Computed values

Q: What does r2SCAN+rVV10 give for polar orthorhombic (Pca21) ZrO2 with Ta on 3.12% of the cation sites and N on 1.56% of the anion sites (stress-free, one quasi-random Zr31TaO63N cell, single domain, axis 1 the long one and 3 along the polarization as counted from fluorite) (remark: not checked against measurements)?
A: The piezoelectric strain coefficient d33 is -2.4 pm/V, the piezoelectric strain coefficient d31 is -2.9 pm/V, the piezoelectric strain coefficient d32 is -3.1 pm/V, the piezoelectric strain coefficient d15 is -3.2 pm/V, the piezoelectric strain coefficient d24 is 8.6 pm/V and the thin-film piezoelectric coefficient d33,f along c, substrate-clamped is -4.27 pm/V.

Task: estimate the DFT-PBEsol result for wurtzite-type AlN with strontium substituted on 8.33% and titanium on 8.33% of the cation sites (stress-free, one quasi-random Al40Sr4Ti4N48 cell, single domain) (remark: the same calculation in r2SCAN+rVV10 missed its lab check).
Answer: piezoelectric strain coefficient d33 8.5 pm/V, piezoelectric strain coefficient d31 -3.4 pm/V, piezoelectric strain coefficient d15 -4.2 pm/V and thin-film piezoelectric coefficient d33,f along c, substrate-clamped 5.78 pm/V